Simulation summary

At the rev-vdW-DF2 level, neutral Sn on the Zn site (Sn_Zn) in Ca2ZnSn (space group P4/mmm) (supercell of 32 atoms) shows an electronic DOS in a window of about ±0.4 eV centered on the Fermi energy of 0.453 states/eV per atom.
At the r2SCAN level, InGa6PN3Sb3 (space group Cm) shows an electronic DOS in a window of about ±0.4 eV centered on the Fermi energy of 0.228 states/eV per atom.
At the rVV10 level, neutral vanadium on the W site (site 2 of 2) in WVS2Se2 (space group Pm) (supercell of 24 atoms) shows an electronic DOS in a window of about ±0.4 eV centered on the Fermi energy of 0.408 states/eV per atom, a spin polarisation of the electronic states near the Fermi level of -22.03 %, a net spin magnetic moment per cell of 3.692 μB and a largest on-site spin moment of 0.824 μB.
At the HSE06 level, BaLa8Ir4 (space group P-1) shows an electronic DOS in a window of about ±0.4 eV centered on the Fermi energy of 0.719 states/eV per atom.
According to AM05, Ti2TaMoPt4Al8 (space group Fmm2) has an electronic DOS in a window of about ±0.4 eV centered on the Fermi energy of 0.721 states/eV per atom.
At the rVV10 level, Ta5CdSe12 (space group P31m) (far pair) shows an electronic DOS in a window of about ±0.4 eV centered on the Fermi energy of 0.511 states/eV per atom.
According to HSE06, a neutral N vacancy (V_N) (site 2 of 3) in B6N3P2As (space group P3m1) (supercell of 48 atoms) has an electronic DOS in a window of about ±0.4 eV centered on the Fermi energy of 0.071 states/eV per atom.
According to PBEsol, Cr substituting for W in hexagonal WC (space group P-6m2) (1 in 18) has an electronic DOS in a window of about ±0.4 eV centered on the Fermi energy of 0.178 states/eV per atom.
According to r2SCAN, Ag replacing Ir (Ag_Ir) (11-fold site) in Mg2Ta2Ir3 (space group R-3m) (on 1 of 12 sublattice sites) has an electronic DOS in a window of about ±0.4 eV centered on the Fermi energy of 0.360 states/eV per atom.
According to optB88-vdW, ZnPb3Se4 (space group Pm-3m) has an electronic DOS in a window of about ±0.4 eV centered on the Fermi energy of 0.239 states/eV per atom.
At the vdW-DF3-opt1 level, rock-salt ZrC shows an electronic DOS in a window of about ±0.4 eV centered on the Fermi energy of 0.158 states/eV per atom.
At the HSE06 level, L12-ordered Au3Cu shows an electronic DOS in a window of about ±0.4 eV centered on the Fermi energy of 0.215 states/eV per atom.
According to HSEsol, V3Te2 (space group I4/mmm) has an electronic DOS in a window of about ±0.4 eV centered on the Fermi energy of 0.516 states/eV per atom.
According to r2SCAN, a neutral Ba interstitial in BaSr15 (space group P4/mmm) (32-atom cell) has an electronic DOS in a window of about ±0.4 eV centered on the Fermi energy of 1.230 states/eV per atom.
According to rev-vdW-DF2, YRhAl4Ge2 (space group R-3m) has an electronic DOS in a window of about ±0.4 eV centered on the Fermi energy of 0.271 states/eV per atom.
According to LDA, Ti8Al2C3N3 (space group P3m1) has an electronic DOS in a window of about ±0.4 eV centered on the Fermi energy of 0.436 states/eV per atom.
At the PBEsol level, Sb substituting for As in Ga4NPAs2 (space group Amm2) (1 in 8) shows an electronic DOS in a window of about ±0.4 eV centered on the Fermi energy of 0.144 states/eV per atom.
At the HSE06 level, Sb replacing Nb (Sb_Nb) in A15 Nb3Au (with 4.17% antimony) shows an electronic DOS in a window of about ±0.4 eV centered on the Fermi energy of 0.831 states/eV per atom.
At the HSE06 level, Co replacing Pd (Co_Pd) (6-fold site) in La6Pd13Zn4 (space group Im-3m) (on 1 of 26 sublattice sites) shows an electronic DOS in a window of about ±0.4 eV centered on the Fermi energy of 0.331 states/eV per atom.
According to PBEsol, Ta12SbAs17P6 (space group Cm) has an electronic DOS in a window of about ±0.4 eV centered on the Fermi energy of 0.150 states/eV per atom.
According to r²SCAN+D3(BJ), Sc replacing Y (Sc_Y) (next to 4 Au and 4 Ga) in Y3Au2Ga (space group P4/mmm) (on 1 of 12 sublattice sites) has an electronic DOS in a window of about ±0.4 eV centered on the Fermi energy of 0.552 states/eV per atom.
At the PBEsol level, Ag replacing Au (Ag_Au) in α-TiAu (with 25% silver) shows an electronic DOS in a window of about ±0.4 eV centered on the Fermi energy of 0.596 states/eV per atom.
At the HSEsol level, a neutral Hf-on-Zn antisite (site 1 of 3) in HfPd6Zn5 (space group Cmmm) (36-atom cell) shows an electronic DOS in a window of about ±0.4 eV centered on the Fermi energy of 0.317 states/eV per atom.
According to r²SCAN+SOC, neutral P on the Pd site (P_Pd) in BaPdCu5P2 (space group P4/mmm) (supercell of 36 atoms) has an electronic DOS in a window of about ±0.4 eV centered on the Fermi energy of 0.368 states/eV per atom.
According to LDA, PtPdSi2 (space group P2_1/m) ((100) biaxial strain ε_∥ = -2%, ordered-cell indexing) has an electronic DOS in a window of about ±0.4 eV centered on the Fermi energy of 0.246 states/eV per atom.
At the vdW-DF-C09 level, Sr substituting for K in KTiF2Cl2 (space group P4/mmm) (1 in 4) shows an electronic DOS in a window of about ±0.4 eV centered on the Fermi energy of 0.386 states/eV per atom, a spin polarisation of the electronic states near the Fermi level of 98.98 %, a net spin magnetic moment per cell of 4.998 μB and a largest on-site spin moment of 1.132 μB.
At the rev-vdW-DF2 level, As replacing Se (As_Se) (site 3 of 3) in NbMo3S2Se6 (space group P-6m2) (on 1 of 18 sublattice sites) shows an electronic DOS in a window of about ±0.4 eV centered on the Fermi energy of 0.341 states/eV per atom.
According to PBEsol, Sn replacing Hf (Sn_Hf) (15-fold site) in Hf3Se (space group Cmcm) (on 1 of 18 sublattice sites) has an electronic DOS in a window of about ±0.4 eV centered on the Fermi energy of 0.671 states/eV per atom.
According to r2SCAN, Sn replacing Pd (Sn_Pd) (8-fold site) in CoPd3Se6 (space group R-3) (on 1 of 12 sublattice sites) has an electronic DOS in a window of about ±0.4 eV centered on the Fermi energy of 0.457 states/eV per atom.
According to HISS, Ti2SiN (space group R-3m) has an electronic DOS in a window of about ±0.4 eV centered on the Fermi energy of 0.528 states/eV per atom.
According to r²SCAN+SOC, Ga replacing Al (Ga_Al) in Ti6Al2N (space group P-3m1) (on 1 of 6 sublattice sites) has an electronic DOS in a window of about ±0.4 eV centered on the Fermi energy of 0.903 states/eV per atom.
At the r²SCAN+D3(BJ)-ATM level, TiNb4C4 (space group I4/m) shows an electronic DOS in a window of about ±0.4 eV centered on the Fermi energy of 0.402 states/eV per atom.